| Formula | Symmetry | System | Method | Remark | Result |
|---|---|---|---|---|---|
| As2Co2Sr | I4/mmm | substitutional Cu impurity at the Co site, substitution level 1/10 | GGA-PBE | - | DOS near E_F (about ±0.4 eV) 0.748 states/eV per atom; spin polarization near E_F 3.50 %; total spin magnetic moment of the cell 5.289 μ_B; maximum atom-resolved spin moment 0.586 μ_B |
| α-Si2Th | - | - | AM05 | - | DOS near E_F (about ±0.4 eV) 0.688 states/eV per atom |
| NbSe3TeW | P3m1 | neutral Se vacancy (site 2 of 3), periodic cell with 24 atoms | GGA-PBE | doubtful | DOS near E_F (about ±0.4 eV) 0.279 states/eV per atom |
| Cu2OSe | P-4m2 | H substituting for O, under -1.6% of biaxial strain in the (001) plane (on the ordered crystal's own axes), 25% H | GGA-PBEsol | - | DOS near E_F (about ±0.4 eV) 0.422 states/eV per atom |
| CNTi2 | P4/mmm | neutral Ti vacancy (next to 4 C and 2 N), (001)-oriented, in-plane biaxial strain of +1%, supercell size 32 atoms | LDA | - | DOS near E_F (about ±0.4 eV) 0.283 states/eV per atom |
| CSiW2 | P6_3/mmc | neutral Si vacancy, periodic cell with 32 atoms | r²SCAN | doubtful: the cells may differ in a second way, such as a distortion that only some of them made, so their differences needn't come from the stated change | DOS near E_F (about ±0.4 eV) 0.410 states/eV per atom |
| C4NbZr3 | R-3m | neutral C vacancy (next to 3 Nb and 3 Zr), periodic cell with 32 atoms | GGA-PBEsol | - | DOS near E_F (about ±0.4 eV) 0.261 states/eV per atom |
| C14 Os2Sc | - | substitutional Zr impurity at the Sc site, 25% Zr doping | GGA-PBE | - | DOS near E_F (about ±0.4 eV) 0.939 states/eV per atom |